an unsupported (100) thin film of β-phase (C2/m) Ga₂O₃ with a thickness of 6 cation layers (planes indexed in a 12.2 × 3.0 × 5.8 Å lattice, (2×1) surface mesh, loading of 1 H₂O/35 Å² on each face) was studied in r²SCAN+rVV10 (remark: not checked against measurements), where its energy relative to the bulk β (C2/m) phase and free H2O at 0 K equals 98.7 meV per cation.